Calculated properties

formula & symmetry & case & functional & remark & result \\
\hline
Sn₃Si₂ & R3̄m & (0001) plane strained biaxially by +2% & r2SCAN meta-GGA & - & volume 29.6 Å³/atom \\
Rb4Mg2SnSi & Amm2 & on the lattice of Cs4Mg2SnSi & r2SCAN meta-GGA & - & shear modulus (Hill average) 4.80 GPa; Young's modulus (Hill average) 12.07 GPa; Poisson's ratio (Hill average) 0.257; longitudinal speed of sound in a polycrystal 2.439 km/s; transverse speed of sound in a polycrystal 1.395 km/s \\
C₁₂H₄I₄O₂S₄ & P1̄ & at 2 gigapascals & rVV10 & without LO-TO splitting & highest zone-center phonon 3160 cm-1 \\
SrSnO₃ & P4/mbm & - & DFT (PBEsol) & - & median energy of the optical transitions 8.255 eV \\